With PW91, we obtain for CuBa2S3 in P-6 a total magnetic moment per atom of 0.16 μB/atom. Calculations on Co10Mn4WGe5 in R-3m with GGA-PBE yield a total magnetic moment per atom of 1.19 μB/atom. Calculations on Na2NiSe2O6 in R-3m with r²SCAN yield a total magnetic moment per atom of 0.00 μB/atom. Calculations on CoMo in P-6m2 with GGA-PBE yield a total magnetic moment per atom of 0.32 μB/atom. With r²SCAN, we obtain for HfNb2VO8 in Cmmm (+0.8% uniaxial strain along [001]) a total magnetic moment per atom of 0.25 μB/atom. With WC, we obtain for gamma′-Fe4C a total magnetic moment per atom of 1.62 μB/atom. Calculations on Ba2MnVSb4 in I-4m2 with GGA-PBEsol (remark: not the ground state) yield a total magnetic moment per atom of 0.54 μB/atom. With PBE+U, we obtain for ScAgMnO4 in Pmc21 a total magnetic moment per atom of 0.43 μB/atom. With r²SCAN, we obtain for Ru4LaGdSi4 in Cmmm a total magnetic moment per atom of 0.72 μB/atom. Calculations on MnTe in Fm-3m (+1% biaxial strain in the (111) plane) with r²SCAN (remark: not the ground state) yield a total magnetic moment per atom of 2.40 μB/atom. With GGA-PBEsol, we obtain for Fe13Ge3 in Pm-3m a total magnetic moment per atom of 1.56 μB/atom. Calculations on VMnO4 in Pmn21 (applied [100]–[001] shear of +6.75%) with r²SCAN yield a total magnetic moment per atom of 0.67 μB/atom.